Calculated properties

| formula | space group | system | method | remark | result |
|---|---|---|---|---|---|
| C3Ge2NbSi4 | P3m1, #156 | - | GFN1-xTB (tight binding) | - | density of electronic states g(E) within roughly 0.2 eV on either side of the Fermi level 0.534 states/eV per atom |
| BiPb3Rb2 | R-3m, #166 | using the K2BiPb3 cell parameters | revPBE | doubtful | density of electronic states g(E) within roughly 0.2 eV on either side of the Fermi level 0.521 states/eV per atom |
| SnSi4CGe4 | R3m | at 9 GPa | LAK | - | density of electronic states g(E) within roughly 0.2 eV on either side of the Fermi level 0.058 states/eV per atom |
| C5Si4Ta | R3m, #160 | - | SCAN | - | density of electronic states g(E) within roughly 0.2 eV on either side of the Fermi level 0.239 states/eV per atom |
| hcp Ru | P63/mmc, #194 | external pressure of 8 GPa | WC | - | density of electronic states g(E) within roughly 0.2 eV on either side of the Fermi level 0.756 states/eV per atom; mean Fermi speed 7.110 10⁵ m/s |
| Br6Cs2InP | P4/mmm, #123 | - | GGA-PBEsol | doubtful | density of electronic states g(E) within roughly 0.2 eV on either side of the Fermi level 0.136 states/eV per atom |
| SnMoSSe3 | P3m1 | - | PBE+D3(BJ) | - | density of electronic states g(E) within roughly 0.2 eV on either side of the Fermi level 0.344 states/eV per atom |
| VTi3Si4 | Pmmm | +0.5% biaxial strain in the (001) plane | GGA-PBEsol | - | density of electronic states g(E) within roughly 0.2 eV on either side of the Fermi level 0.635 states/eV per atom; E(ε) − E(0) 0.506 meV/atom; direction-averaged in-plane stress σip (positive for tension) 0.959 GPa |